Formula	Space group	Theory	Remark	Result
Nb₁₄S₅ (100) surface	Pnma	r2SCAN	on (100), next to Nb	energy barrier for H₂ dissociation from the molecularly adsorbed state (r²SCAN) 0.02 eV; r²SCAN co-adsorption energy of adjacent H₂ fragments -2.27 eV; r²SCAN transition state energy for dissociative chemisorption of H₂ -0.44 eV
Zn₃Cu₂Ni₂Ge (110) surface	Pn3̄m	r2SCAN	on the NiCuZn2 side of (110), next to Ni	energy barrier for H₂ dissociation from the molecularly adsorbed state (r²SCAN) 0.03 eV